{"formula": "Ga substituting for one Mo atom at a depth of 5.0 Å in Si-terminated tetragonal MoSi2(112)", "xc": "rev-vdW-DF2", "h_Ga above the clean-surface top atomic plane [Å]": -4.93, "Ga off-centering distance [Å]": 0.11, "Ga–Si NN distance [Å]": 2.67, "Ga–Mo NN distance [Å]": 3.12, "Bader charge on Ga [e]": 0.21, "maximum relaxation distance of any host atom [Å]": 0.29}
{"formula": "Ga substituting for one W atom in the first layer of the W(100) surface", "xc": "rev-vdW-DF2", "h_Ga above the clean-surface top atomic plane [Å]": 0.14, "Ga off-centering distance [Å]": 0.29, "Ga–W NN distance [Å]": 2.77, "Bader charge on Ga [e]": -0.12, "maximum relaxation distance of any host atom [Å]": 0.26}